Computed values

formula	case	functional	remark	thermochemical onset at 0 K [eV]
dissociative attachment process e + InFCl2 → Cl + InFCl⁻ in the gas phase	-	B2GP-PLYP-D3(BJ)//ωB97X-D3(BJ)	not checked against measurements	0.28
reaction HNC(g) + e⁻ → CN(g) + H⁻(g)	parent molecule: hydrogen isocyanide	PBE0-D3(BJ)//ωB97X-D3(BJ)	not checked against measurements	4.25
gas-phase dissociative ionization e⁻ + B(tBu)Cl2 → BCl2 + tBu⁺ + 2 e⁻	-	CCSD(T)//ωB97X-D3(BJ)	not checked against measurements	10.98
gas-phase dissociative electron attachment e⁻ + disilazane → SiH3NH + SiH3⁻	-	r2SCAN-D4//ωB97X-D3(BJ)	not checked against measurements	3.02